Computed values

At the EAM (force field) level, Au<sub>5</sub>Ag intermetallic in Cmmm (uniaxial strain ∥ [010]: -1%) (remark: without LO-TO splitting) shows a maximum zone-center phonon frequency (no LO-TO splitting) of 143 1/cm. According to PBE0, Ba<sub>2</sub>MnTeO<sub>6</sub> in Fm-3m (+0.75% (001) biaxial strain) (remark: not the ground state; without LO-TO splitting) has a maximum zone-center phonon frequency (no LO-TO splitting) of 714 1/cm. At the PET-OMat-S (machine-learned potential) level, Al<sub>4</sub>C<sub>2</sub>SSe in I-4 (remark: without LO-TO splitting) shows a maximum zone-center phonon frequency (no LO-TO splitting) of 738 1/cm. At the r²SCAN level, Ge4Sn2S4TeSe in Cm (remark: doubtful: it relaxed to a cell whose proportions differ from the given one's by over 8%; without LO-TO splitting) shows a maximum zone-center phonon frequency (no LO-TO splitting) of 266 1/cm. According to HSE06, MgScZnNi intermetallic in F-43m (remark: without LO-TO splitting) has a maximum zone-center phonon frequency (no LO-TO splitting) of 273 1/cm. At the PET-OMat-S (machine-learned potential) level, Pt<sub>2</sub>CuAl intermetallic in I4/mmm (remark: without LO-TO splitting) shows a maximum zone-center phonon frequency (no LO-TO splitting) of 270 1/cm. At the HSE06+D3(BJ) level, CuSiO<sub>3</sub> in Pmma (under uniaxial strain of +3% in the [010] direction, other dimensions fixed) (remark: not the ground state; without LO-TO splitting) shows a maximum zone-center phonon frequency (no LO-TO splitting) of 1112 1/cm. At the PET-OMat-S (machine-learned potential) level, BaCu2P4 in I4/mmm (remark: without LO-TO splitting) shows a maximum zone-center phonon frequency (no LO-TO splitting) of 474 1/cm. At the PBEsol level, Y<sub>2</sub>B (yttrium boride) in R-3m (at the lattice parameters of Y<sub>2</sub>C) (remark: without LO-TO splitting) shows a maximum zone-center phonon frequency (no LO-TO splitting) of 451 1/cm. According to HSE06, CaTaIr<sub>2</sub>Al intermetallic in I-4m2 (remark: without LO-TO splitting) has a maximum zone-center phonon frequency (no LO-TO splitting) of 331 1/cm. At the PBEsol level, L12 ZrRh3 in Pm-3m (+2.4% biaxial strain in the (111) plane) (remark: without LO-TO splitting) shows a maximum zone-center phonon frequency (no LO-TO splitting) of 208 1/cm. At the HSE06 level, SrMg<sub>4</sub>Sc intermetallic in F-43m (uniaxial strain ∥ [110]: +0.8%) (remark: without LO-TO splitting) shows a maximum zone-center phonon frequency (no LO-TO splitting) of 316 1/cm. At the PET-OMat-S (machine-learned potential) level, Cs<sub>2</sub>TeCl<sub>2</sub>Br<sub>4</sub> in I4/mmm (remark: without LO-TO splitting) shows a maximum zone-center phonon frequency (no LO-TO splitting) of 241 1/cm. At the PBEsol level, Cs<sub>2</sub>SrOsO<sub>6</sub> (cesium strontium osmium oxide) in Fm-3m (at the lattice parameters of Rb<sub>2</sub>SrOsO<sub>6</sub>) (remark: without LO-TO splitting) shows a maximum zone-center phonon frequency (no LO-TO splitting) of 838 1/cm. According to PET-MAD-S 1.6+D3(BJ) (machine-learned potential), CdHgSe2 in Cm (-1.5% biaxial strain in the (001) plane) (remark: without LO-TO splitting) has a maximum zone-center phonon frequency (no LO-TO splitting) of 190 1/cm. At the r²SCAN level, AgCd<sub>2</sub>AlTe<sub>4</sub> (silver cadmium aluminum telluride) in I-42m (at a pressure of 1.5 GPa) (remark: without LO-TO splitting) shows a maximum zone-center phonon frequency (no LO-TO splitting) of 311 1/cm. At the PBEsol level, Ba<sub>2</sub>InAsO<sub>6</sub> in Fm-3m (remark: without LO-TO splitting) shows a maximum zone-center phonon frequency (no LO-TO splitting) of 708 1/cm. According to HISS, Mg<sub>2</sub>Pd<sub>2</sub>Sn intermetallic in Immm (remark: without LO-TO splitting) has a maximum zone-center phonon frequency (no LO-TO splitting) of 294 1/cm. According to PET-OMAD-S (machine-learned potential), VPt in P4/mmm (remark: without LO-TO splitting) has a maximum zone-center phonon frequency (no LO-TO splitting) of 232 1/cm. At the r²SCAN level, Ga<sub>2</sub>B<sub>3</sub>As<sub>3</sub>Sb<sub>2</sub> in Imm2 (remark: without LO-TO splitting) shows a maximum zone-center phonon frequency (no LO-TO splitting) of 608 1/cm. At the WC level, AgGa<sub>2</sub>Ge (silver gallium germanide) in P4/mmm (remark: without LO-TO splitting) shows a maximum zone-center phonon frequency (no LO-TO splitting) of 147 1/cm. According to SevenNet-l3i5 (machine-learned potential), CdLaPt<sub>2</sub>Al<sub>2</sub> intermetallic in P-3m1 (remark: without LO-TO splitting) has a maximum zone-center phonon frequency (no LO-TO splitting) of 272 1/cm. According to PET-OMat-S (machine-learned potential), NiSnO<sub>3</sub> (nickel tin oxide) in R-3 (under uniaxial strain of -2.25% in the [11-20] direction, other dimensions fixed) (remark: without LO-TO splitting) has a maximum zone-center phonon frequency (no LO-TO splitting) of 618 1/cm. At the HSE06 level, ordered Ta<sub>0.5</sub>Nb<sub>0.5</sub>Al<sub>3</sub> in P4/mmm (at the lattice parameters of TaNbW<sub>6</sub>) (remark: without LO-TO splitting) shows a maximum zone-center phonon frequency (no LO-TO splitting) of 280 1/cm. At the HSEsol+SOC level, CoPSe in P2<sub>1</sub>3 (at the lattice parameters of RhPSe) (remark: without LO-TO splitting) shows a maximum zone-center phonon frequency (no LO-TO splitting) of 390 1/cm. At the r²SCAN level, SnGe<sub>4</sub>Si in Imm2 (at a pressure of 3 GPa) (remark: without LO-TO splitting) shows a maximum zone-center phonon frequency (no LO-TO splitting) of 392 1/cm. According to HSE06+D3, HfSe<sub>2</sub>Br<sub>2</sub> in C2/m (remark: without LO-TO splitting) has a maximum zone-center phonon frequency (no LO-TO splitting) of 329 1/cm. At the PBEsol level, Al4CO4 in Cmc21 (+2.25% uniaxial strain along [001], other dimensions held) (remark: without LO-TO splitting) shows a maximum zone-center phonon frequency (no LO-TO splitting) of 873 1/cm. According to r²SCAN, Pt<sub>2</sub>Cu<sub>3</sub> intermetallic in R-3m (-1.2% (0001) biaxial strain) (remark: without LO-TO splitting) has a maximum zone-center phonon frequency (no LO-TO splitting) of 249 1/cm. At the r2SCAN+D3(BJ) level, Ba<sub>2</sub>SH<sub>2</sub> in P-3m1 (at a pressure of 3 GPa) (remark: without LO-TO splitting) shows a maximum zone-center phonon frequency (no LO-TO splitting) of 826 1/cm. According to PBEsol, Pb<sub>2</sub>AlTaO<sub>6</sub> (lead aluminum tantalum oxide) in P4/mmm (remark: without LO-TO splitting) has a maximum zone-center phonon frequency (no LO-TO splitting) of 736 1/cm. At the HSE06 level, BaMgZnGa<sub>2</sub> intermetallic in I-4m2 (uniaxial strain ∥ [110]: -1%) (remark: without LO-TO splitting) shows a maximum zone-center phonon frequency (no LO-TO splitting) of 227 1/cm.